First-principles data

With GGA-PBE, we obtain for alpha-tungsten silicide (biaxial ε_∥ = -3.6%, (001) plane) a density of states within about 0.2 eV of the Fermi energy of 0.124 states/eV per atom, an elastic strain energy of 60.78 meV per atom and a direction-averaged in-plane stress σ_ip (positive for tension) of -20.81 GPa.
Calculations on Al4GaAs5 in Cm with GFN1-xTB (tight binding) yield a VRH shear modulus G of 28.31 GPa, a Hill Young's modulus E_H of 74.08 GPa, an isotropic Poisson ratio (VRH) of 0.309, an empirical Vickers hardness estimate of 4.274 GPa, a v_L (polycrystal) of 4.969 km s⁻¹ and a shear sound speed (polycrystalline) of 2.614 km s⁻¹.